DFT results

formula & symmetry & system & method & remark & result \\
\hline
a single Pd adatom at a B step (with a triangular microfacet) of Ru(0001) & - & - & DFT (PBEsol) & the same calculation in r2SCAN+rVV10 missed its lab check on barriers & hopping barrier on the upper terrace 0.209 eV; hopping barrier along the step's foot 0.536 eV; barrier for descending the step by a hop, from its upper edge 0.586 eV; Ehrlich-Schwoebel barrier by a hop (descent saddle less terrace saddle) 0.402 eV; barrier for descending the step by exchange, from its upper edge 1.178 eV; Ehrlich-Schwoebel barrier by exchange (descent saddle less terrace saddle) 0.993 eV \\
SiO2 on Si(001) under 1.5% biaxial tension & - & Si atom (bonded to 3 Si at 2.35 to 2.52 Å; 2.1 Å from the defect's centre; 8.6 Å into the Si from the interface) at a Si vacancy (charge 0; 7.6 Å into the Si from the interface) in a stack & PBEsol ΔSCF on HSE06 geometries & atoms' shifts narrowly missed their lab check; one small model of the interface; the frozen core made Si's shifts 12% too large in test molecules & core-level Si 2p binding-energy shift (relative to the same atom without the defect) 0.17 eV; initial-state part of the Si 2p shift (relative to the same atom without the defect) 0.53 eV; final-state (screening) part of the Si 2p shift (relative to the same atom without the defect) -0.36 eV \\
(111) surface of silicon with one Cl atop every top-layer Si atom & - & etch step (*Si)3SiCl + Br(g) → (*Si)2SiBrCl + *Si• (Br• breaking the Si-Si back bond), 1.15 nm² slab cell & rev-vdW-DF2//r2SCAN+rVV10 & r2SCAN+rVV10 missed its lab check on barriers; semilocal DFT tends to lower or remove radicals' barriers; without the halogen atom's spin-orbit coupling & transition-state energy (relative to the separated reactants) 0.51 eV \\
cassiterite (SnO2) & - & Co dopant on a Sn site (CoSn), M_tot = 1 μ_B at q = 0, M_tot = 2 μ_B at q = -1, metastable state at q = -1 & hybrid DFT (HSE06) & a lower electronic state was found & mass-weighted displacement ΔQ between the charge states (0/-1) 1.61 amu^½ Å; largest displacement of an atom between the charge states (0/-1) 0.15 Å \\
(111) face of bare iridium & - & ordered monolayer of the carboxylic acid C7H5F9O2 (R-COOH → RCOO* + ½ H2, R = 1H,1H,2H,2H-perfluorohexyl), 2.62 molecules/nm², 1 per cell & rev-vdW-DF2 & not checked against measurements; a thicker slab probably binds a little more strongly & reaction energy per molecule (from the uncoated surface and the gas, negative if favourable) -1.16 eV; reaction energy per area (from the uncoated surface and the gas, negative if favourable) -3.0 eV/nm² \\
amorphous HfF4 & - & reaction Hf* + 4 F* + 3 Ga(NMe2)3(g) → Hf vacancy + HfF(NMe2)3(g) + 3 GaF(NMe2)2(g) at a top Hf atom (originally bonded to 6 F), 1.39 nm² slab cell & r2SCAN+rVV10 & this method missed its lab check on which materials etch; one site of one small amorphous model & overall reaction energy per atom removed 4.24 eV \\
sapphire (Al2O3) & - & Mo dopant on an Al site (MoAl), net spin moment: 2 μB for charge -1, 1 μB for charge -2 & DD-r2SCAN & - & transition level above valence band (-1/-2) 9.06 eV; transition level below conduction band (-1/-2) 1.09 eV \\
Mo(PF3)6 adsorbed on Si-terminated hexagonal MoSi2(10-11) & - & - & detailed balance with unit sticking on r2SCAN+rVV10//rev-vdW-DF2 & the same calculation in rev-vdW-DF2 missed its lab check on binding energies & log10 of the desorption rate constant in s⁻¹ (200 °C) 11.9; log10 of the desorption rate constant in s⁻¹ (300 °C) 12.8; log10 of the desorption rate constant in s⁻¹ (400 °C) 13.5 \\
freestanding (101)-oriented Hf0.5Zr0.5O2 thin film 8 cation layers thick, cut from the ferroelectric orthorhombic Pca2_1 phase & - & polar axis c, Hf and Zr in alternate planes, with 1 × (O replaced by N on the positive face and O replaced by F on the negative face) per 37 Å² cell & HSE06 on r2SCAN+rVV10 geometries & not checked against measurements; the bare film is only metastable & energy change from the bare film (per pair of charges put on the faces, taking up HF and NH3 and giving off H2O, negative if favorable) -0.364 eV; change in ionisation energy from the bare film (from the bulk band edge, mean of both faces) 0.47 eV \\
zincblende CdTe & - & I dopant on a Te site (ITe), lowest-energy structure taken separately for each charge & hybrid DFT (HSE06) & not checked against measurements & relaxation volume (charge +1, Fermi level at the valence band top) 14.9 Å³; relaxation volume (charge +1, Fermi level at the conduction band bottom) 28.6 Å³; slope of the formation energy with tensile biaxial strain in the (001) plane (charge +1, Fermi level at the valence band top) -26 meV/%; slope of the formation energy with tensile strain under uniaxial stress along [110] (charge +1, Fermi level at the valence band top) -13 meV/% \\
a-Hf0.5Zr0.5O2/a-SiO2 stack & - & O atom (bonded to 1 Si at 1.64 Å, 1 Hf at 2.21 Å and 1 Zr at 2.21 Å; 4.5 Å from the defect's centre; 0.9 Å into the amorphous Hf0.5Zr0.5O2 from the interface) at an O vacancy (charge 0; 3.1 Å into the amorphous SiO2 from the interface) in a stack & PBEsol ΔSCF on HSE06 geometries & atoms' shifts narrowly missed their lab check; one small model of the interface & core-level O 1s binding-energy shift (relative to the mean line inside the amorphous Hf0.5Zr0.5O2 without the defect) 0.85 eV; initial-state part of the O 1s shift (relative to the mean line inside the amorphous Hf0.5Zr0.5O2 without the defect) 0.21 eV; final-state (screening) part of the O 1s shift (relative to the mean line inside the amorphous Hf0.5Zr0.5O2 without the defect) 0.64 eV \\
zincblende GaP & F-43m, #216 & Li dopant on a Ga site (LiGa), charge -1, spin 1/2, about C3v symmetry, nucleus: P with 4 Ga at 2.36 to 2.38 Å, 3.75 Å from the atom with the most spin, mean of 3 alike & DD-PBE0 on HSE06 geometries & the isotropic part lacks core polarization & isotropic ³¹P hyperfine coupling a 20.4 MHz; axial ³¹P hyperfine coupling b (A∥ = a + 2b) 19.7 MHz \\
cubic Y2O3 & Ia-3, #206 & Hf dopant on an Y site complexed with a Ge dopant on an Y site (HfY–GeY), charge -1, spin 1/2, on the Y site with 6 O at a mean 2.28 Å and the Y site with 6 O at a mean 2.28 Å, about C1 symmetry, nucleus: O with 3 Y at 2.18 to 2.24 Å, 2.95 Å from the atom with the most spin & hybrid DFT (HSE06) & - & net p spin on the atom (in its PAW sphere) 0.012 electrons \\
4H-SiC & P63mc & O on C's site next to Ti on Si's site, 4H polytype, charge -1, Cs symmetry & PBEsol at r2SCAN's lattice & - & mean distance from O to 2 Si neighbours (for the defect's O) 1.699 Å \\
Si3N4/Al0.25Ga0.75N structure with polar interfaces & - & N atom (bonded to 2 Si at 1.64 to 1.66 Å with an angle of 152°; 0.0 Å from the defect's centre; 3.5 Å into the amorphous Si3N4 from the interface at the N face (000-1) of Al0.25Ga0.75N) at an N dangling bond (backed by two Si) (charge -1; 3.5 Å into the amorphous Si3N4 from the interface at the N face (000-1) of Al0.25Ga0.75N) in a stack & r2SCAN ΔSCF on HSE06 geometries & atoms' shifts narrowly missed their lab check; one small model of the interface; includes this model's interface dipole & core-level N 1s binding-energy shift (relative to the mean line inside the Al0.25Ga0.75N without the defect) -2.16 eV \\
initially bare (001) surface of monoclinic WO3 with sulfur replacing 1.8 oxygen atoms per square nanometer & - & 1.08 nm² slab cell & r2SCAN+rVV10 & - & mean Bader charge before the modification (surface W bonded to 1 S of the added atoms) 3.12 e; mean Bader charge after the modification (surface W bonded to 1 S of the added atoms) 2.80 e; mean length of the intact back bonds to O before the modification (surface W bonded to 1 S of the added atoms) 2.007 Å; mean length of the intact back bonds to O after the modification (surface W bonded to 1 S of the added atoms) 2.008 Å \\
gas-phase reaction [Zn(Me-amd)2]2 → 2 Zn(Me-amd)2 & - & Me-amd: N,N'-dimethylacetamidinato & a collision-limit estimate on r2SCAN-D4//PBE0-D3(BJ) & not checked against measurements & log10 of an upper bound on the high-pressure rate constant in s⁻¹ (200 °C) 5.3; log10 of an upper bound on the high-pressure rate constant in s⁻¹ (300 °C) 7.9; log10 of an upper bound on the high-pressure rate constant in s⁻¹ (400 °C) 9.8 \\
(101) face of alpha-cristobalite SiO2 carrying 4.9 hydroxyls per square nanometre as single silanols & - & C atom (bonded to 3 C) of intact adsorbed Sc(MeCp)3, surface coverage 0.61 nm⁻² & PBEsol ΔSCF on r2SCAN+rVV10 geometries & not checked against measurements; partly dissociated, with a bond stretched by over 18% & core-level C 1s binding-energy shift (relative to C bonded to 3 C and Sc in gaseous Sc(MeCp)3) -1.07 eV \\
wurtzite ZnO & P63mc & Al on Zn's site next to Cu on Zn's site, charge +1, Cs symmetry, local vibrational mode: the 3rd highest of 7, mainly a stretch of O-Al & RPBE at r2SCAN's lattice & its lab check passed, but had no case like this & harmonic wavenumber 690 cm-1 \\
Mo & Im-3m, #229 & foreign Zn atom on the (110) crystal face, unreconstructed vicinal (5 4 -1) surface, steps along [1-11], terrace width 11.5 Å, one Zn per 8.1 Å of step length, Zn substituting for a surface-layer Mo atom at the foot of the step & DFT (PBEsol) & - & height above the unrelaxed step edge -2.06 Å; offset from the unrelaxed step edge towards the lower terrace 1.43 Å; shortest Zn-Mo distance 2.71 Å \\
surface reaction Mo(NH3)(PF3)4(ads) → Mo(NH2)(PF3)4(ads) + H(ads) on the Mo/N-terminated (001) plane of β-Mo2N & - & - & r2SCAN+rVV10//rev-vdW-DF2 & this method puts whole depositions too far uphill & reaction energy (each species adsorbed separately) -1.93 eV \\
clean Cu2O(111) & - & C atom (in C6H16NSi; bonded to H, N and 2 C; one of 2 alike) of reacted SiH3(NiPr2) (split into C6H16NSi (on Cu and O) and H (on Cu)), surface coverage 0.81 nm⁻² & r2SCAN ΔSCF on r2SCAN+rVV10 geometries & its lab check passed, but had no case like this; another termination may be more stable; the surface is metastable, as it has a lower form; includes a rearrangement of the slab; other products may be lower; less sure, as electrons probably drifted into a level that the hole pulls down & core-level C 1s binding energy (from the vacuum level of the adsorbate-free surface, calibrated to one measured line) 291.45 eV \\
SiH2I2 adsorbed on bare Cu(100) & - & coverage 0.99 per nm², intact & rev-vdW-DF2 & at best metastable, as a reacted form is lower in r2SCAN+rVV10 & shortest bond from adsorbate Si to surface Cu 2.30 Å \\
wurtzite GaN & P63mc & As on N's site next to F on N's site, net spin 1 μB at charge +1 and 0 μB at charge 0 & DFT (r2SCAN) & one charge is never the lowest (negative U); such barriers missed their lab check, and real ones can be far lower & classical capture barrier from the configuration-coordinate curves (electron capture at charge +1) 0.00 eV; Marcus capture barrier (electron capture at charge +1) 0.00 eV; Marcus capture barrier (hole capture at charge 0) 0.07 eV \\
TaN & P-62m, #189 & Ge impurity, Δμi ≤ 0 and vacancy E_f ≥ 0 as the only bounds on the rich limits, no limits from other compounds & PBEsol on r2SCAN geometries & not checked against measurements; may not be converged with the cell's size; this route is in doubt & equilibrium activation energy of diffusion as an interstitial, from its most stable site (Ta-rich) 7.96 eV; equilibrium activation energy of diffusion as an interstitial, from its most stable site (N-rich) 10.65 eV \\
originally adsorbate-free β-Si3N4(10-10) following uptake of 13.6 H atoms nm⁻² & - & reaction H(g) → H(surface), 1.32 nm² slab cell & rev-vdW-DF2//r2SCAN+rVV10 & not checked against measurements; a rebuilt layer, which a real surface needn't reach & mean reaction energy (from zero up to this coverage) -3.31 eV \\
β-Ga2O3 & - & Fe dopant on a Ga site complexed with a C dopant on an O site (FeGa–CO), lowest-energy structure taken separately for each charge & DFT (r2SCAN) & the supercell may bias an open shell's anisotropy; not checked against measurements & slope of the formation energy with tensile biaxial strain in the (001) plane (charge +1, Fermi level at the valence band top) -215 meV/%; slope of the formation energy with tensile strain under uniaxial stress along [100] (charge +1, Fermi level at the valence band top) -88 meV/% \\
ZnTe (F-43m) with Sb on 1.56% of the Te sites (2.8×10²⁰ cm⁻³) & - & periodic array of neutral dopants, at the undoped r2SCAN+rVV10 lattice, no spin-orbit coupling & LAK on r2SCAN geometries & not checked against measurements & calculated band gap of the undoped host 2.135 eV \\
gas-phase oxidative addition RhCp(CO) + PH3 → RhH(PH2)Cp(CO) & - & - & PBE0-D3(BJ)//ωB97X-D3(BJ) & the same calculation in ωB97M-V missed its lab check on transition metals' reaction enthalpies & reaction enthalpy at 298 K -177.8 kJ/mol \\
Co & P63/mmc, #194 & uniaxial tension along [0001] superimposed on a constant hydrostatic pressure of 4 GPa, other stress components relaxed, stress and strain relative to the hydrostatic state & DFT (PBEsol) & past the first instability in PBEsol & transverse strain (perpendicular to the load and to [2-1-10], at 27.5% tensile strain) -3.4 %; transverse strain (perpendicular to the load and to [2-1-10], at 30% tensile strain) -3.6 %; transverse strain (perpendicular to the load and to [2-1-10], at 32.5% tensile strain) -3.8 %; transverse strain (perpendicular to the load and to [2-1-10], at 35% tensile strain) -3.8 % \\
amorphous indium gallium zinc oxide with an atomic ratio of In:Ga:Zn = 3:2:1 & - & In atom (bonded to 4 O and 1 H; to 5 O without the defect; 1.99 Å from the defect) at interstitial H (charge -1; as H on metal; nearest metals Zn at 1.7 Å, In at 2.0 Å, Ga at 3.0 Å, In at 3.3 Å and Zn at 3.4 Å) & DFT (r2SCAN) & such values missed their lab check, which had only other elements; a learned potential made the glass; usually not the lowest form at this charge; includes a lasting rearrangement of the glass & quadrupole coupling C_Q of ¹¹⁵In 217 MHz; field-gradient asymmetry η 0.36 \\
amorphous indium gallium zinc oxide with an atomic ratio of In:Ga:Zn = 1:3:2 & - & O atom (bonded to 2 Ga and 2 Zn at 1.87 to 2.26 Å), pristine, quenched model 6 & LAK on r2SCAN geometries & such values missed their lab check; a learned potential made the glass & quadrupole coupling C_Q of ¹⁷O 2.83 MHz \\